Relaxed structures from a DFT study of HCHO adsorbed on Mo(110) precovered with 1.8 CH2CHCHCH2 per nm²

They can include metastable forms and reference structures, such as a clean host or a free molecule. Learned potentials proposed many of the starting structures, and made any amorphous part.

A slab (C9H14Mo64O), relaxed in rev-vdW-DF2 with the first 32 atoms held:
88
Lattice="10.9074 0 0 -3.6358 10.2836 0 0 0 22.5" pbc="T T F"
Mo 0 0 6
Mo 2.727 0 6
Mo 5.454 0 6
Mo 8.181 0 6
Mo -0.909 2.571 6
Mo 1.818 2.571 6
Mo 4.545 2.571 6
Mo 7.272 2.571 6
Mo -1.818 5.142 6
Mo 0.909 5.142 6
Mo 3.636 5.142 6
Mo 6.363 5.142 6
Mo -2.727 7.713 6
Mo 0 7.713 6
Mo 2.727 7.713 6
Mo 5.454 7.713 6
Mo 0.909 1.285 8.226
Mo 3.636 1.285 8.226
Mo 6.363 1.285 8.226
Mo 9.089 1.285 8.226
Mo 0 3.856 8.226
Mo 2.727 3.856 8.226
Mo 5.454 3.856 8.226
Mo 8.181 3.856 8.226
Mo -0.909 6.427 8.226
Mo 1.818 6.427 8.226
Mo 4.545 6.427 8.226
Mo 7.272 6.427 8.226
Mo -1.818 8.998 8.226
Mo 0.909 8.998 8.226
Mo 3.636 8.998 8.226
Mo 6.363 8.998 8.226
Mo 8.193 0.026 10.435
Mo 3.655 5.147 10.442
Mo 0.015 7.733 10.43
Mo 7.27 10.254 10.415
Mo 2.724 0.013 10.467
Mo 5.459 0.007 10.49
Mo -0.904 2.556 10.495
Mo 1.799 2.589 10.491
Mo 4.543 2.579 10.452
Mo 7.251 2.571 10.46
Mo -1.803 5.112 10.479
Mo 0.9 5.138 10.476
Mo 6.344 5.152 10.487
Mo -2.703 7.695 10.466
Mo 2.754 7.697 10.456
Mo 5.466 7.713 10.466
Mo 1.855 6.435 12.539
Mo 0.894 1.196 12.619
Mo 9.127 1.223 12.551
Mo 6.276 1.311 12.626
Mo 2.759 3.812 12.627
Mo 5.41 3.839 12.615
Mo 8.162 3.817 12.588
Mo 6.419 8.941 12.575
Mo -1.847 8.968 12.64
Mo 0.92 9.011 12.598
Mo 3.598 1.293 12.668
Mo -0.896 6.426 12.699
Mo 7.269 6.424 12.653
Mo 3.654 9.024 12.665
Mo -0.043 3.903 12.844
Mo 4.492 6.438 12.768
O 1.603 3.53 14.347
C 2.022 2.162 14.363
C 6.996 0.033 14.544
C 9.443 3.817 14.617
C -1.902 6.316 14.599
C 3.149 6.462 14.604
C -1.318 7.67 14.592
C 2.777 8.967 14.63
H 1.115 1.513 14.657
H 8.31 3.733 14.682
H 2.019 6.413 14.671
H 6.236 0.835 14.761
C -0.979 5.186 14.785
C 3.672 7.815 14.77
H -2.082 8.465 14.797
H 7.924 6.182 14.866
H 1.706 8.863 14.919
H 7.922 0.221 15.107
H 2.758 1.98 15.168
H 3.545 5.667 15.247
H -0.424 7.827 15.21
H -1.051 3.054 15.287
H -0.114 5.342 15.441
H 4.576 7.953 15.373

A slab (C9H14Mo64O), relaxed in rev-vdW-DF2 with the first 32 atoms held:
88
Lattice="10.9074 0 0 -3.6358 10.2836 0 0 0 22.5" pbc="T T F"
Mo 0 0 6
Mo 2.727 0 6
Mo 5.454 0 6
Mo 8.181 0 6
Mo -0.909 2.571 6
Mo 1.818 2.571 6
Mo 4.545 2.571 6
Mo 7.272 2.571 6
Mo -1.818 5.142 6
Mo 0.909 5.142 6
Mo 3.636 5.142 6
Mo 6.363 5.142 6
Mo -2.727 7.713 6
Mo 0 7.713 6
Mo 2.727 7.713 6
Mo 5.454 7.713 6
Mo 0.909 1.285 8.226
Mo 3.636 1.285 8.226
Mo 6.363 1.285 8.226
Mo 9.089 1.285 8.226
Mo 0 3.856 8.226
Mo 2.727 3.856 8.226
Mo 5.454 3.856 8.226
Mo 8.181 3.856 8.226
Mo -0.909 6.427 8.226
Mo 1.818 6.427 8.226
Mo 4.545 6.427 8.226
Mo 7.272 6.427 8.226
Mo -1.818 8.998 8.226
Mo 0.909 8.998 8.226
Mo 3.636 8.998 8.226
Mo 6.363 8.998 8.226
Mo 8.19 0.013 10.435
Mo 3.657 5.148 10.446
Mo 0.014 7.743 10.434
Mo 2.729 7.699 10.43
Mo 7.263 10.264 10.425
Mo 2.719 0.024 10.46
Mo 5.454 0.009 10.498
Mo -0.894 2.569 10.48
Mo 1.796 2.6 10.501
Mo 4.539 2.579 10.472
Mo 7.252 2.554 10.466
Mo -1.799 5.108 10.471
Mo 0.916 5.143 10.489
Mo 6.364 5.135 10.457
Mo -2.706 7.703 10.465
Mo 5.45 7.71 10.483
Mo 1.893 6.479 12.548
Mo 0.884 1.195 12.613
Mo 9.082 1.211 12.561
Mo 6.294 1.293 12.638
Mo 5.429 3.832 12.628
Mo 8.159 3.829 12.583
Mo 4.632 6.388 12.627
Mo 6.414 8.922 12.609
Mo -1.841 8.976 12.636
Mo 0.904 9.054 12.588
Mo 3.592 1.307 12.674
Mo 2.76 3.875 12.674
Mo -0.902 6.427 12.687
Mo 7.279 6.418 12.653
Mo 3.665 8.986 12.713
Mo -0.05 3.897 12.837
C 7.678 0.301 14.448
C 2.024 2.152 14.361
O 1.583 3.517 14.351
C 2.267 8.068 14.442
C 9.442 3.837 14.614
C -1.885 6.333 14.595
C -1.292 7.68 14.583
H 8.515 1.024 14.666
H 1.124 1.495 14.657
H 8.306 3.77 14.676
H 1.851 7.041 14.659
C 3.721 8.046 14.712
C 4.546 9.219 14.72
C -0.968 5.199 14.778
H -2.052 8.481 14.784
H 7.941 6.204 14.868
H 6.788 0.647 15.02
H 4.179 7.091 15.034
H 1.662 8.804 15.013
H 5.597 9.105 15.045
H 2.759 1.981 15.169
H -0.402 7.835 15.206
H -1.06 3.07 15.284
H -0.097 5.352 15.428

A slab (C9H14Mo64O), relaxed in rev-vdW-DF2 with the first 32 atoms held:
88
Lattice="10.9074 0 0 -3.6358 10.2836 0 0 0 22.5" pbc="T T F"
Mo 0 0 6
Mo 2.727 0 6
Mo 5.454 0 6
Mo 8.181 0 6
Mo -0.909 2.571 6
Mo 1.818 2.571 6
Mo 4.545 2.571 6
Mo 7.272 2.571 6
Mo -1.818 5.142 6
Mo 0.909 5.142 6
Mo 3.636 5.142 6
Mo 6.363 5.142 6
Mo -2.727 7.713 6
Mo 0 7.713 6
Mo 2.727 7.713 6
Mo 5.454 7.713 6
Mo 0.909 1.285 8.226
Mo 3.636 1.285 8.226
Mo 6.363 1.285 8.226
Mo 9.089 1.285 8.226
Mo 0 3.856 8.226
Mo 2.727 3.856 8.226
Mo 5.454 3.856 8.226
Mo 8.181 3.856 8.226
Mo -0.909 6.427 8.226
Mo 1.818 6.427 8.226
Mo 4.545 6.427 8.226
Mo 7.272 6.427 8.226
Mo -1.818 8.998 8.226
Mo 0.909 8.998 8.226
Mo 3.636 8.998 8.226
Mo 6.363 8.998 8.226
Mo 4.526 2.566 10.441
Mo 9.079 5.138 10.427
Mo -2.692 7.721 10.445
Mo 7.262 10.256 10.44
Mo 2.728 0.018 10.479
Mo 5.438 0.022 10.452
Mo 8.175 0.014 10.474
Mo 1.811 2.572 10.463
Mo 7.254 2.566 10.457
Mo 9.987 2.568 10.5
Mo 0.892 5.115 10.46
Mo 3.632 5.171 10.476
Mo 6.376 5.156 10.469
Mo 0.01 7.709 10.471
Mo 2.736 7.714 10.47
Mo 5.471 7.701 10.466
Mo 0.918 1.197 12.623
Mo 6.367 1.341 12.637
Mo 9.122 1.285 12.628
Mo 2.715 3.846 12.619
Mo 5.35 3.886 12.563
Mo -0.881 6.431 12.609
Mo 7.172 6.4 12.646
Mo 3.728 9.048 12.558
Mo 6.371 9.004 12.595
Mo 0.929 9.123 12.591
Mo 3.591 1.323 12.667
Mo 8.202 3.819 12.704
Mo 0.002 3.89 12.668
Mo 1.852 6.56 12.698
Mo -1.834 8.944 12.685
Mo 4.521 6.486 12.76
O 1.483 3.6 14.307
C 1.957 2.248 14.37
C 7.813 2.271 14.42
C 6.65 4.45 14.427
H 5.703 3.774 14.504
C 1.491 7.704 14.514
H 6.802 1.758 14.638
C -1.046 7.479 14.585
H 1.071 1.575 14.664
C 6.31 5.88 14.654
C 0.299 6.884 14.698
C 2.842 7.112 14.709
H 1.379 8.813 14.713
C 7.803 3.69 14.848
H -1.062 8.591 14.777
H 8.597 1.669 14.93
H 5.253 5.982 14.985
H 3.6 7.87 14.977
H 2.683 2.12 15.192
H -1.805 6.997 15.212
H 0.399 5.981 15.312
H 2.875 6.269 15.414
H 6.933 6.452 15.364
H 8.518 4.065 15.586

A slab (C9H14Mo64O), relaxed in rev-vdW-DF2 with the first 32 atoms held:
88
Lattice="10.9074 0 0 -3.6358 10.2836 0 0 0 22.5" pbc="T T F"
Mo 0 0 6
Mo 2.727 0 6
Mo 5.454 0 6
Mo 8.181 0 6
Mo -0.909 2.571 6
Mo 1.818 2.571 6
Mo 4.545 2.571 6
Mo 7.272 2.571 6
Mo -1.818 5.142 6
Mo 0.909 5.142 6
Mo 3.636 5.142 6
Mo 6.363 5.142 6
Mo -2.727 7.713 6
Mo 0 7.713 6
Mo 2.727 7.713 6
Mo 5.454 7.713 6
Mo 0.909 1.285 8.226
Mo 3.636 1.285 8.226
Mo 6.363 1.285 8.226
Mo 9.089 1.285 8.226
Mo 0 3.856 8.226
Mo 2.727 3.856 8.226
Mo 5.454 3.856 8.226
Mo 8.181 3.856 8.226
Mo -0.909 6.427 8.226
Mo 1.818 6.427 8.226
Mo 4.545 6.427 8.226
Mo 7.272 6.427 8.226
Mo -1.818 8.998 8.226
Mo 0.909 8.998 8.226
Mo 3.636 8.998 8.226
Mo 6.363 8.998 8.226
Mo 5.459 0.028 10.432
Mo 4.514 2.568 10.435
Mo -1.813 5.131 10.444
Mo 3.639 5.164 10.449
Mo -2.7 7.729 10.445
Mo 7.263 10.253 10.45
Mo 2.739 0.021 10.479
Mo 8.182 0.01 10.472
Mo 1.803 2.58 10.459
Mo 7.259 2.567 10.459
Mo 9.988 2.571 10.502
Mo 0.909 5.132 10.481
Mo 6.383 5.144 10.452
Mo -0.017 7.723 10.47
Mo 2.72 7.727 10.496
Mo 5.461 7.71 10.466
Mo 5.362 3.875 12.539
Mo 0.894 1.206 12.602
Mo 6.336 1.344 12.595
Mo 9.103 1.275 12.634
Mo 3.569 1.352 12.638
Mo 2.71 3.885 12.645
Mo -0.927 6.363 12.584
Mo 7.184 6.387 12.607
Mo 1.853 6.479 12.636
Mo 3.685 8.968 12.642
Mo 6.332 9.001 12.595
Mo 8.192 3.809 12.72
Mo 0.003 3.893 12.705
Mo 4.537 6.479 12.704
Mo -1.81 8.909 12.734
Mo 0.913 9.06 12.678
O 1.485 3.53 14.317
C 1.974 2.18 14.36
C 7.779 2.282 14.438
C 6.605 4.458 14.412
H 5.654 3.782 14.486
H 6.761 1.79 14.624
C 6.255 5.894 14.592
C -1.342 7.651 14.577
C 1.159 8.08 14.584
C 2.23 9.087 14.573
H 1.098 1.496 14.658
H -1.056 6.557 14.688
H 1.407 7.009 14.826
C -0.212 8.556 14.763
H 3.242 8.644 14.777
C 7.757 3.707 14.857
H 5.169 6.004 14.866
H 8.549 1.679 14.967
H 2.703 2.057 15.181
H -2.223 7.816 15.21
H 2.07 9.987 15.181
H 6.827 6.474 15.336
H -0.352 9.435 15.403
H 8.464 4.092 15.597

A slab (C9H14Mo64O), relaxed in rev-vdW-DF2 with the first 32 atoms held:
88
Lattice="10.9074 0 0 -3.6358 10.2836 0 0 0 22.5" pbc="T T F"
Mo 0 0 6
Mo 2.727 0 6
Mo 5.454 0 6
Mo 8.181 0 6
Mo -0.909 2.571 6
Mo 1.818 2.571 6
Mo 4.545 2.571 6
Mo 7.272 2.571 6
Mo -1.818 5.142 6
Mo 0.909 5.142 6
Mo 3.636 5.142 6
Mo 6.363 5.142 6
Mo -2.727 7.713 6
Mo 0 7.713 6
Mo 2.727 7.713 6
Mo 5.454 7.713 6
Mo 0.909 1.285 8.226
Mo 3.636 1.285 8.226
Mo 6.363 1.285 8.226
Mo 9.089 1.285 8.226
Mo 0 3.856 8.226
Mo 2.727 3.856 8.226
Mo 5.454 3.856 8.226
Mo 8.181 3.856 8.226
Mo -0.909 6.427 8.226
Mo 1.818 6.427 8.226
Mo 4.545 6.427 8.226
Mo 7.272 6.427 8.226
Mo -1.818 8.998 8.226
Mo 0.909 8.998 8.226
Mo 3.636 8.998 8.226
Mo 6.363 8.998 8.226
Mo 0.005 0.009 10.441
Mo 4.565 2.592 10.439
Mo 0.012 7.734 10.433
Mo 5.455 0.016 10.466
Mo -0.888 2.587 10.467
Mo 1.83 2.575 10.482
Mo 7.275 2.552 10.455
Mo 0.913 5.148 10.461
Mo 3.624 5.141 10.454
Mo 6.357 5.144 10.488
Mo 9.087 5.131 10.468
Mo 2.694 7.703 10.458
Mo 5.445 7.701 10.472
Mo 8.153 7.705 10.483
Mo -0.9 10.27 10.465
Mo 4.567 10.276 10.455
Mo -0.867 6.427 12.547
Mo 9.064 1.208 12.612
Mo 0.875 1.28 12.641
Mo 5.512 3.847 12.589
Mo 2.641 3.881 12.628
Mo 1.811 6.408 12.594
Mo 4.582 6.423 12.642
Mo -1.841 9.003 12.597
Mo 3.525 9.006 12.553
Mo 3.652 1.319 12.673
Mo 6.423 1.336 12.66
Mo -0.002 3.783 12.696
Mo 8.147 3.887 12.656
Mo 7.323 6.39 12.702
Mo 6.357 8.922 12.738
Mo 0.826 9.032 12.745
O 9.42 4.094 14.304
C 8.974 5.454 14.366
C 4.752 9.612 14.428
C 5.915 7.425 14.499
H 3.785 8.965 14.515
C 8.084 0.775 14.582
C 2.701 1.256 14.605
C 3.283 2.607 14.559
H -0.995 6.101 14.56
C -0.513 9.042 14.608
H 4.893 6.927 14.664
H -1.639 8.952 14.716
C 3.61 0.123 14.779
H 2.519 3.407 14.764
H 7.014 0.941 14.873
H 1.616 1.134 14.867
C 5.892 8.855 14.88
H 6.653 6.847 15.079
H 4.191 2.785 15.151
H -0.061 8.265 15.235
H 8.71 1.374 15.265
H 8.361 5.605 15.27
H 4.495 0.285 15.406
H 6.604 9.256 15.606

A slab (C8H12Mo64), relaxed in rev-vdW-DF2 with the first 32 atoms held:
84
Lattice="10.9074 0 0 -3.6358 10.2836 0 0 0 22.5" pbc="T T F"
Mo 0 0 6
Mo 2.727 0 6
Mo 5.454 0 6
Mo 8.181 0 6
Mo -0.909 2.571 6
Mo 1.818 2.571 6
Mo 4.545 2.571 6
Mo 7.272 2.571 6
Mo -1.818 5.142 6
Mo 0.909 5.142 6
Mo 3.636 5.142 6
Mo 6.363 5.142 6
Mo -2.727 7.713 6
Mo 0 7.713 6
Mo 2.727 7.713 6
Mo 5.454 7.713 6
Mo 0.909 1.285 8.226
Mo 3.636 1.285 8.226
Mo 6.363 1.285 8.226
Mo 9.089 1.285 8.226
Mo 0 3.856 8.226
Mo 2.727 3.856 8.226
Mo 5.454 3.856 8.226
Mo 8.181 3.856 8.226
Mo -0.909 6.427 8.226
Mo 1.818 6.427 8.226
Mo 4.545 6.427 8.226
Mo 7.272 6.427 8.226
Mo -1.818 8.998 8.226
Mo 0.909 8.998 8.226
Mo 3.636 8.998 8.226
Mo 6.363 8.998 8.226
Mo 8.196 0.024 10.434
Mo 4.539 2.574 10.45
Mo 0.018 7.732 10.434
Mo -3.616 10.275 10.444
Mo 2.728 0.006 10.465
Mo -0.905 2.562 10.483
Mo 1.797 2.584 10.489
Mo 7.247 2.569 10.457
Mo 0.887 5.147 10.46
Mo 3.642 5.138 10.459
Mo 9.095 5.121 10.471
Mo 6.337 5.155 10.486
Mo -2.7 7.699 10.469
Mo 2.753 7.688 10.459
Mo 5.466 7.713 10.461
Mo 1.833 10.28 10.479
Mo 9.141 1.212 12.546
Mo 0.908 1.266 12.627
Mo 3.629 1.266 12.609
Mo 6.289 1.302 12.625
Mo 2.74 3.808 12.58
Mo 5.421 3.838 12.616
Mo 8.133 3.815 12.581
Mo 1.849 6.39 12.571
Mo -1.857 8.99 12.65
Mo 0.941 8.995 12.595
Mo 6.431 8.95 12.581
Mo -0.907 6.439 12.688
Mo 7.261 6.426 12.652
Mo 3.652 9.015 12.665
Mo -0.073 3.863 12.762
Mo 4.494 6.441 12.773
C 6.985 0.029 14.547
C 9.448 3.806 14.581
C -1.894 6.303 14.598
C 3.167 6.457 14.622
C -1.321 7.658 14.599
C 2.772 8.96 14.63
H 8.318 3.718 14.675
H 2.04 6.398 14.709
H 6.225 0.828 14.771
C -0.973 5.172 14.763
C 3.68 7.818 14.77
H -2.085 8.45 14.809
H 7.93 6.16 14.857
H 1.703 8.851 14.924
H 7.913 0.214 15.107
H -1.028 3.029 15.223
H -0.423 7.819 15.21
H 3.587 5.679 15.271
H -0.105 5.329 15.415
H 4.584 7.97 15.369
